First-principles data

formula  space group  functional  remark  hole effective mass (harmonic mean over directions) [m₀]
LaMoN3  No. 63  DFT-r2SCAN  doubtful  1.308
SrGeF6  No. 225  DFT-r2SCAN  doubtful  6.625
K2Li2SeS  No. 74  DFT (LDA)  doubtful  0.949
Ag2ZnSiO4  No. 82  DFT-r2SCAN  -  2.347